WC predicts that Ta_Sc (site 2 of 2) in In3Sc4Mg (#51) (site fraction 1/16) has an average DOS within approximately ±0.4 eV of the Fermi level of 0.850 states/eV per atom.

r²SCAN gives Sn_Al (site 2 of 2) in Al3TaLaSr3O12 (#38) (site fraction 1/6) an average DOS within approximately ±0.4 eV of the Fermi level of 0.323 states/eV per atom.